Simulation summary

Task: estimate the r²SCAN+rVV10 result for a single N adatom on the Cu(111) surface.
Answer: distance to the nearest Cu atom (at the easiest hop's saddle) 1.79 Å, height above the clean surface's outermost atom (at the easiest hop's saddle) 0.96 Å, Bader charge (at the easiest hop's saddle) -1.01 e and magnitude of its Hirshfeld spin moment (at the easiest hop's saddle) 0.00 μB